[hybrid DFT (HSE06)] trigonal Ge₂SnS₃ (P3̄m1): calculated band gap = 0.0 eV
[DD-PBE0] hexagonal BaSn₃O₄ (P6̄2c): calculated band gap = 2.7 eV